{"compound": "VSnSe4", "space_group": "P2/m", "system": "sheet, 2 layers", "method": "r2SCAN+D3(BJ)", "vacuum work function [eV]": 5.9}
{"compound": "Hg2Mg", "space_group": "I4/mmm", "system": "(100) surface, 9.8 Å thick film", "method": "PBEsol", "vacuum work function [eV]": 4.0}
{"compound": "CoRh", "space_group": "P-6m2", "system": "(11-20) surface, 9.3 Å thick film", "method": "PBEsol", "vacuum work function [eV]": 4.6}
{"compound": "As2Se3", "system": "neutral As vacancy (3-fold site) in a sheet, 30-atom cell", "method": "LDA", "remark": "doubtful", "vacuum work function [eV]": 5.4}
{"compound": "rutile MoO2", "space_group": "P42/mnm", "system": "(100) surface, 4.7 Å thick film", "method": "PBE", "vacuum work function [eV]": 4.4, "measured": "MoO2 (P21/c): work function 5.9 eV (photoemission spectroscopy)"}
{"compound": "WNbC2", "space_group": "P4/mmm", "system": "(110) surface, 8.8 Å thick film", "method": "optB86b-vdW", "vacuum work function [eV]": 4.2}
{"compound": "Cu2ThSi2", "space_group": "I4/mmm", "system": "(100) surface, 6.1 Å thick film", "method": "r2SCAN+D3(BJ)-ATM", "vacuum work function [eV]": 4.2}
{"compound": "NbZr2CN2", "space_group": "Imm2", "system": "(010) surface, 6.8 Å thick film", "method": "r2SCAN", "vacuum work function [eV]": 2.7}
{"compound": "CuAl2-type CrSb2", "space_group": "I4/mcm", "system": "(101) surface, 4.3 Å thick film", "method": "PBE", "vacuum work function [eV]": 4.0}
{"compound": "IrLi", "space_group": "P-6m2", "system": "(11-20) surface, 6.6 Å thick film", "method": "PBEsol", "vacuum work function [eV]": 3.6}
{"compound": "AlBa2Sb", "system": "thin (010)-oriented layer, thickness ≈ 10 Å, indices referred to the ordered cell, As substituted for the outermost Sb", "method": "PBE", "vacuum work function [eV]": 2.7}
{"compound": "CuSe", "space_group": "F-43m", "system": "(110) surface, 9.6 Å thick film", "method": "PBE+D3", "vacuum work function [eV]": 5.6}
{"compound": "2H-NbS2", "system": "ultrathin sheet, 2-layer-thick film", "method": "PBE+D2", "vacuum work function [eV]": 6.1}
{"compound": "NiPtSi2", "space_group": "Pmn21", "system": "(100) surface, 5.3 Å thick film", "method": "PBE", "vacuum work function [eV]": 4.7}
{"compound": "Hf5C2N3", "space_group": "I4/mmm", "system": "(110) surface, 6.8 Å thick film", "method": "PBEsol", "vacuum work function [eV]": 2.7}
{"compound": "Sb4SSe2Te3", "system": "As incorporated on the Se sublattice (6-fold site) in a sheet, 1 out of 4", "method": "LDA", "remark": "doubtful", "vacuum work function [eV]": 5.3}
{"compound": "ordered Ta0.5Nb0.5N", "space_group": "P-6m2", "system": "(11-20) surface, 4.4 Å thick film", "method": "PBEsol", "vacuum work function [eV]": 4.2}
{"compound": "IrRu2", "system": "thin (0001)-oriented layer, thickness ≈ 13 Å, indexed as {111} in the underlying cubic cell", "method": "RPBE", "vacuum work function [eV]": 4.8}
{"compound": "ε-SnCu3", "space_group": "Pmmn", "system": "(100) surface, 4.2 Å thick film", "method": "PBE+D3", "vacuum work function [eV]": 4.5}
{"compound": "Ga3In2P2As3", "space_group": "Imm2", "system": "(010) surface, 6.1 Å thick film", "method": "PBEsol", "vacuum work function [eV]": 4.9}
{"compound": "CuTe", "system": "Sb incorporated on the Te sublattice in a sheet, 1 out of 16", "method": "r2SCAN+D4", "vacuum work function [eV]": 4.7}
{"compound": "CaF2-type CoSi2", "system": "(111) surface, 15.3 Å thick film", "method": "r2SCAN", "vacuum work function [eV]": 5.2, "measured": "CoSi2 (Fm-3m): work function 4.4 eV (approximate mid-value of reported values)"}
{"compound": "ZnCuO2", "system": "thin (110)-oriented layer, ~8 Å thick ({110} of the parent tetragonal lattice), outermost Cu replaced by Mg", "method": "optB88-vdW", "remark": "doubtful: the run may have ended in a false, metastable or unconverged electronic or spin state", "vacuum work function [eV]": 4.1}
{"compound": "AlTi2N", "space_group": "P63/mmc", "system": "(11-20) surface, 7.4 Å thick film", "method": "PBE", "vacuum work function [eV]": 2.9}
{"compound": "VNb3C2", "space_group": "P3m1", "system": "(11-20) surface, 4.6 Å thick film", "method": "HSE06", "vacuum work function [eV]": 3.3}
{"compound": "ordered Hf0.5Ti0.5N", "space_group": "P4/mmm", "system": "(110) surface, 8.8 Å thick film", "method": "LDA", "vacuum work function [eV]": 2.8}
{"compound": "NiAs-type NiBi", "space_group": "P63/mmc", "system": "(10-10) surface, 3.6 Å film", "method": "PBE", "vacuum work function [eV]": 4.5}
{"compound": "GaSe", "system": "neutral Ga vacancy in a sheet, 36-site supercell", "method": "PBEsol", "vacuum work function [eV]": 5.7}
{"compound": "NbP", "space_group": "I41md", "system": "(110) surface, 8.2 Å thick film", "method": "WC", "vacuum work function [eV]": 4.0}
{"compound": "ordered Ta0.5Nb0.5C", "space_group": "P-6m2", "system": "(11-20) surface, 6.1 Å thick film", "method": "PBEsol", "vacuum work function [eV]": 3.8}
{"compound": "MnNiP", "space_group": "Pnma", "system": "(010) surface, 6.9 Å film", "method": "PBE", "vacuum work function [eV]": 4.6}
{"compound": "WMoSi4", "space_group": "Cmmm", "system": "(010) surface, 15.6 Å film", "method": "PBEsol", "vacuum work function [eV]": 4.5}